{"formula": "SrPd2Si2", "case": "(100) film, about 8 Å thick, with Pt for the outermost Pd", "xc": "r²SCAN", "DOS near EF (about ±0.2 eV) [states/eV per atom]": 0.404}
{"formula": "Cu₇In₆(101̄1) surface", "sg": "R3̄m", "case": "8.9 Å thin film", "xc": "AM05", "DOS near EF (about ±0.2 eV) [states/eV per atom]": 0.298}
{"formula": "TiAgAl₂(100) surface", "sg": "I4̄m2", "case": "7.8 Å thin film", "xc": "WC", "DOS near EF (about ±0.2 eV) [states/eV per atom]": 1.013}
{"formula": "In₃Se(101̄0) surface", "sg": "R3̄m", "case": "3.4 Å thin film", "xc": "GGA-PBEsol", "remark": "doubtful", "DOS near EF (about ±0.2 eV) [states/eV per atom]": 0.240}
{"formula": "Ti₄Ru₅Ga(110) surface", "sg": "P4/mmm", "case": "6.5 Å thin film", "xc": "HSE12s", "DOS near EF (about ±0.2 eV) [states/eV per atom]": 0.547}
{"formula": "TaSe2", "sg": "R-3m", "case": "sheet, 3 layers", "xc": "vdW-DF2", "DOS near EF (about ±0.2 eV) [states/eV per atom]": 0.700}
{"formula": "Ti₃Pd₃Ge₂Si", "sg": "P6̄2m", "xc": "TM", "DOS near EF (about ±0.2 eV) [states/eV per atom]": 0.472}
{"formula": "Co2Al3", "sg": "R-3m", "case": "(10-11) surface, 7.1 Å film", "xc": "r²SCAN", "DOS near EF (about ±0.2 eV) [states/eV per atom]": 0.408, "spin polarization near the Fermi level [%]": -0.86, "highest spin magnetic moment among all atomic sites [Bohr magnetons]": 1.805}